First-principles data

ScZr2InC (P4/mmm) by r2SCAN meta-GGA -> average Bader volume per Sc atom 11.6 Å³, average Bader volume per Zr atom 16.5 Å³, average Bader volume per In atom 34.0 Å³, average Bader volume per C atom 16.0 Å³
Sr2AgAu4Al3 (P-4m2) by r2SCAN meta-GGA -> G 16.8 GPa, modulus of elasticity in tension 47.0 GPa, Poisson's ratio 0.40, calculated density 8.78 g/cm^3, inverse volume compressibility 77.0 GPa, A^U 1.0
CsNaNbF6 (P-31c) by r2SCAN meta-GGA -> average net Bader charge per Cs atom 0.96 e, average net Bader charge per Na atom 0.91 e, average net Bader charge per Nb atom 2.71 e, average net Bader charge per F atom -0.76 e
KMnAsCl6 (P312) by r2SCAN+U+rVV10 -> θ_CW -2.4 K
C14H14N4O2 (P-1) by r2SCAN+rVV10 -> m_e* (⊥ bc) 6.2 m₀, effective electron mass in the b direction 9.4 m₀, effective electron mass along c* 27 m₀
Nb6WIr (Amm2), Ir-193 Mossbauer data by r2SCAN meta-GGA -> δ_IS (Ir, rel. to Ir metal) 1.46 mm/s
Cs3RbAu2Bi2 (Pm) by r2SCAN+rVV10 -> distance to the convex hull 0.0 meV atom⁻¹, crystal binding energy relative to isolated atoms 2.51 eV/atom, calculated density 6.48 g/cm^3, spin-orbit-corrected formation energy per atom -0.501 eV/atom
Ba2InGa (Amm2) by r2SCAN meta-GGA (remark: elastically unstable) -> calculated density 5.06 g/cm^3
AlTaCl8 (Cmcm) by r2SCAN+rVV10 -> cell volume per atom 26.7 Å³ per atom
Mg4GaSn (C2/m) by r2SCAN meta-GGA -> dip position in the reflection spectrum 690 nm, reflectance at the dip 69 %
CsBiBeCl6 (P3) by HSE06 hybrid DFT -> theoretical minimum vertical gap between the valence and conduction bands 5.16 eV, theoretical SOC-corrected band gap 4.12 eV, theoretical lowest direct bandgap including spin-orbit interaction 4.24 eV
Th4Cm3O14 (C2/m) by r2SCAN meta-GGA -> average electron effective mass 8.40 m₀